DFT results

compound & system & method & remark & result \\
\hline
HCl on a clean Si(111) slab with a (2×2) adatom–rest-atom structure & intact molecule, surface coverage 0.65 nm^-2 & r²SCAN+rVV10 & at best metastable, as a reacted form is lower in r2SCAN+rVV10 & shortest bond from adsorbate H to surface Si 2.05 Å; largest change in Cl-H bond length on adsorption 0.117 Å \\
atom of hydrogen bound to the Si-terminated (112) face of tetragonal MoSi2 already covered with 12.1 extra silicon atoms per square nanometer & lateral cell area: 1.24 nm² & rev-vdW-DF2 & the surface itself rearranges; the layer rearranges into a lower form than its reference & shortest bond from adsorbate H to surface Si 1.50 Å \\